First-principles data

When gaseous Bi(NMe2)3 (name: tris(dimethylamido)bismuth) is calculated with ωB97M-V//ωB97X-D3(BJ), the N 2p weight in the hole orbital created by vertical ionization is 78 %, the H 1s weight in the hole orbital created by vertical ionization is 18 % and the root-mean-square radius of the orbital emptied on vertical ionisation is 2.3 Å.